Calculated properties

GGA-PBEsol gives Ru2Te3 (space group R-3) a unit cell dimension a of 6.816 Å, a unit-cell parameter c of 16.32 Å, a calculated density of 8.876 g/cm³, a ⟨d_NN⟩ of 2.618 Å and a mean bond length at the Ru site for 6-fold coordination of 2.654 Å. r²SCAN+rVV10 gives a Ga-for-vanadium substitution in S2 Se2 Sn1 V1 (space group P-3m1) (site fraction 1/4) a unit cell dimension a of 3.584 Å, a unit-cell parameter c of 12.05 Å, a mean distance between the dopant and its 6 nearest neighbours of 2.583 Å and a relative change in volume per atom of 1.671 %. GGA-PBEsol gives the (010) facet of As2 Cs2 In2 O1 (space group C2/m) (film thickness 4.3 Å) an electron affinity χ of 1.92 eV. GGA-PBEsol predicts that Pb7 S2 Se2 Te3 (space group C2/m) has a calculated largest energy gap near the Fermi level of 0.342 eV and a calculated occupied-unoccupied gap of 0.342 eV.